Task: estimate the r2SCAN+rVV10 result for an S atom (bonded to H and C, and to Si of the surface) of intact adsorbed EtSH on bare β-Si3N4(10-10) (coverage 0.76 per nm²).
Answer: S–H bond length 1.35 Å, S–C bond length 1.86 Å, adsorbate–surface S–Si bond length 2.29 Å and vertical offset Δz from the highest non-H atom of the pre-adsorption surface 2.6 Å